Simulation summary

formula  space group  functional  unit-cell parameter a [Å]  density [g/cm^3]  nearest-neighbor distance averaged over all atoms [Å]
Cs2NaInH6  Fm-3m  DFT-r2SCAN  8.855  3.920  2.256